Computed values

amorphous HfO₂ with a surface F density of 6.7 nm⁻², reaction [C4H9S]* + MoCl5 → Cl* + [C4H9S]MoCl4 at a full inhibitor layer of butanethiol (bound by BuSH + F* → C4H9S* + HF; 4.2 per nm²), less one molecule per cell,, A = 1.19 nm², P = 10 Pa by transition-state theory on rev-vdW-DF2//r2SCAN+rVV10 (remark: not checked against measurements; from a constrained structure, not a true saddle; one patch of a glass that a learned potential made; the slab has a lower form; the top may be a constrained point on the way into the layer; with estimated vibrations) => log10(r_net / s⁻¹) per site at 250 °C, competing reactions neglected 1.4, log10(r_net / s⁻¹) per site at 400 °C, competing reactions neglected 0.8, log10(r_net / s⁻¹) per site at 550 °C, competing reactions neglected 0.4
a-SiO₂ (4.1 OH/nm²), reaction C8H11O2Si* + H2O → C8H12O3Si + H* at a full inhibitor layer of trimethoxy(phenyl)silane (bound by SiPh(OMe)3 + H* → SiC8H11O2* + CH4O; 2.1 per nm²), A = 1.45 nm², P = 10 Pa by transition-state theory on rev-vdW-DF2//r2SCAN+rVV10 (remark: r2SCAN+rVV10 missed its lab check on layers' densities and losses; a higher saddle may lie on the way; one patch of a glass that a learned potential made; the slab has a lower form) => log10(r_net / s⁻¹) per site at 150 °C, competing reactions neglected -10.8, log10(r_net / s⁻¹) per site at 250 °C, competing reactions neglected -8.8, log10(r_net / s⁻¹) per site at 350 °C, competing reactions neglected -7.4, log10(r_net / s⁻¹) per site at 450 °C, competing reactions neglected -6.3
clean TiN(100), reaction LaCp3 → La(C5H5)2* + C5H5* (LaCp3 = tris(cyclopentadienyl)lanthanum) at a full inhibitor layer of aniline (bound by aniline → C6H6N* + ½ H2; 4.5 per nm²), less one molecule per cell,, A = 1.78 nm², P = 10 Pa by transition-state theory on rev-vdW-DF2//r2SCAN+rVV10 (remark: not checked against measurements; from a constrained structure, not a true saddle; its electronic state is in doubt; the final products' energy is unknown; the inhibitors move aside, over an unknown barrier; with estimated vibrations) => log10(r_net / s⁻¹) per site at 150 °C, competing reactions neglected -55.8, log10(r_net / s⁻¹) per site at 250 °C, competing reactions neglected -45.4, log10(r_net / s⁻¹) per site at 350 °C, competing reactions neglected -38.2
clean tungsten (110) surface, reaction [C4H9S]* + Al(iBu)3 → iBu* + [C4H9S]Al(iBu)2 (Al(iBu)3 = triisobutylaluminium) at a full inhibitor layer of butanethiol (bound by BuSH → C4H9S* + ½ H2; 6.1 per nm²), less one molecule per cell,, A = 1.48 nm², P = 10 Pa by transition-state theory on rev-vdW-DF2//r2SCAN+rVV10 (remark: not checked against measurements; from a constrained structure, not a true saddle; the final products' energy is unknown; the reference layer relaxed to a lower form; with estimated vibrations) => log10(r_net / s⁻¹) per site at 150 °C, competing reactions neglected -51.7, log10(r_net / s⁻¹) per site at 250 °C, competing reactions neglected -42.5, log10(r_net / s⁻¹) per site at 350 °C, competing reactions neglected -36.3
clean ruthenium (0001) surface, reaction Hf(NMe2)4 → C8H23HfN4* + H* (by C-H scission; Hf(NMe2)4 = tetrakis(dimethylamido)hafnium) at a full inhibitor layer of 1-octanethiol (bound by OctSH → C8H17S* + ½ H2; 5.7 per nm²), less one molecule per cell,, A = 1.57 nm², P = 10 Pa by transition-state theory on r2SCAN+rVV10 (remark: not checked against measurements; from a constrained structure, not a true saddle; the final products' energy is unknown; the reference layer relaxed to a lower form; with estimated vibrations) => log10(r_net / s⁻¹) per site at 150 °C, competing reactions neglected -33.6, log10(r_net / s⁻¹) per site at 250 °C, competing reactions neglected -28.5, log10(r_net / s⁻¹) per site at 350 °C, competing reactions neglected -24.9